{"compound": "Bi2In4S9", "space_group": "P21/m, #11", "method": "DD-RSH-CAM with spin-orbit coupling", "theoretical E_gap [eV]": 2.37}
{"compound": "Co2ZrSi Heusler alloy", "method": "r2SCAN", "K0 [GPa]": 193}
{"compound": "Na2PtH2F8", "space_group": "C2/m", "method": "r2SCAN", "calculated density [g/cm^3]": 4.42, "energy relative to competing phases [meV atom⁻¹]": -10, "cohesive energy [eV per atom]": 3.62}
{"compound": "LaGaGe", "space_group": "P3m1, #156", "method": "r2SCAN", "rigidity modulus [GPa]": 50, "E [GPa]": 121}
{"compound": "Cu2MgSiSeS3", "space_group": "Pmn21, #31", "method": "r2SCAN", "energy of the next band above the CBM at the same k-point, relative to the CBM [eV]": 0.56, "closest approach in energy of the top valence band to the next lower band around the VBM [eV]": 0.07, "lowest hole effective mass in any crystal direction [m₀]": 0.63, "largest principal effective mass of holes [m₀]": 8.20, "absolute VBM offset between spin channels [eV]": 0.00, "separation ΔE between the top valence band and the next lower band at the hole band edge [eV]": 0.36}
{"compound": "Cu4TiTe4", "space_group": "P-43m", "method": "HSE06", "theoretical E_gap [eV]": 1.67}
{"compound": "Ca2RuO4", "space_group": "Pbca, #61", "method": "r2SCAN", "elongation of the equilibrium crystal habit": 1.015, "ECS flatness": 1.25, "area fraction of the dominant facet family in the Wulff shape [%]": 40, "Wulff-averaged surface energy [J m⁻²]": 1.06, "E_f of a 5 nm nanoparticle [eV per atom]": -2.265}
{"compound": "Ge2VO6", "space_group": "C2/c, #15", "method": "r2SCAN+U", "E_f [eV per atom]": -2.01}
{"compound": "V6CoSi", "space_group": "Pm-3, #200", "method": "r2SCAN", "E_f [eV per atom]": -0.30}
{"compound": "Ba7Nb4MoO20", "space_group": "P3m1, #156", "method": "DD-RSH-CAM with spin-orbit coupling", "theoretical E_gap [eV]": 5.35}
{"compound": "half-Heusler LiAlSi", "method": "HSE06", "magnetic moment per atom [μB/atom]": 0.00}
{"compound": "SmHfF7", "space_group": "P21, #4", "method": "r2SCAN", "calculated density [g/cm^3]": 5.31, "energy relative to competing phases [meV atom⁻¹]": 21}
{"compound": "LiCaP", "space_group": "Pnma, #62", "method": "r2SCAN", "separation ΔE between the top valence band and the next lower band at the hole band edge [eV]": 0.08}
{"compound": "Ba2Sc2O5", "space_group": "Pbam", "system": "interstitial Fe", "method": "r2SCAN", "interstitial iron binding energy [eV]": -3.32, "relaxation volume Ω_rel of an interstitial iron atom [Å3]": 14.5, "change in total cell magnetisation on addition of one iron atom [Bohr magnetons]": 2}
{"compound": "Ba2In2O5", "space_group": "Ima2", "method": "r2SCAN", "calculated density [g/cm^3]": 6.33, "energy relative to competing phases [meV atom⁻¹]": 2, "cohesive energy [eV per atom]": 4.87}
{"compound": "MnSiO3", "space_group": "C2/c, #15", "system": "neutral O vacancy, O-rich chemical potentials", "method": "r2SCAN+U", "E_f [eV]": 5.80}